Simulation summary

Formula, Space group, System, Theory, Remark, Result
Nb₅Ca₂Na₂RbO₁₆, "P4/mmm, No. 123", -, hybrid DFT (HSE06), -, computed band gap 3.02 eV
Pt₂K, "Fd3̄m, No. 227", -, DFT (r2SCAN), -, shear modulus 60 GPa; Young's modulus 153 GPa
CrPrTeO₆, "P3̄1c, No. 163", (101̄1) face, r2SCAN+U, may be polar, surface energy 1.41 J/m2
La₄P₃S, "Cmmm, No. 65", -, DFT (r2SCAN), -, volume 27.3 Å³/atom
Cu₃PSe₂S₂, "Pmn2₁, No. 31", -, DFT (r2SCAN), -, bulk modulus 79 GPa
RuNb₈, "Fmmm, No. 69", (001) face, r2SCAN+rVV10, -, work function 4.66 eV
GeSiS₃, "C2/m, No. 12", -, "a photodiode's simulation (drift-diffusion, with HSE06's gap and carriers and r2SCAN+rVV10's spectrum)", "for evenly absorbed light, since the calculation absorbs none", photodiode bandwidth 10.19 GHz; saturation current density 3716.8 A/cm²
KNd2NbO6, P21/c, -, DFT (r2SCAN), -, bulk modulus 53 GPa
K₃LuP₂O₈, "P3̄, No. 147", "gap: HSE06, wavelength: 589, thickness: 500", r2SCAN with independent particles and HSE06's gap, -, spread of the onset of absorption between polarisations 0.13 eV; absorption coefficient at 589 nm 0.00 per μm; limiting solar efficiency of a film 500 nm thick 0.0 %; electronic permittivity by independent particles 2.60; Abbe number 72.5
ZnGeAsP, "I2₁2₁2₁, No. 24", -, r2SCANh, -, "electronic permittivity 10.75; lowest optical vibration at Γ 88 cm⁻¹; highest vibration at Γ, with the longitudinal shift 380 cm⁻¹"
Fe3C-type Pd₃Si, -, -, DFT (r2SCAN), -, phonon-limited resistivity at 300 K along the best direction in r2SCAN 19.21 μΩ cm
Hf₃SiC₂, "P6₃/mmc, No. 194", (101̄1) face, r2SCAN+rVV10, -, surface energy 2.59 J/m2
TiSCl, "Pmmn, No. 59", -, r2SCAN+rVV10, -, density 3.22 g/cm³; energy above competing phases 31 meV/atom; cohesive energy 4.89 eV/atom; states at Fermi level 0.34 per eV per atom
SnP2Se6, R3, -, hybrid DFT (HSE06), -, computed least direct gap 1.77 eV; density 4.08 g/cm³; energy above competing phases -37 meV/atom
CrHoTeO₆, "P3̄1c, No. 163", -, r2SCAN+U, -, volume 12.1 Å³/atom
BaSr3Zr4O12, Pm, -, DFT (r2SCAN), -, lattice thermal conductivity in its best direction at 300 K by the Boltzmann equation in r2SCAN 2.81 W/(m K)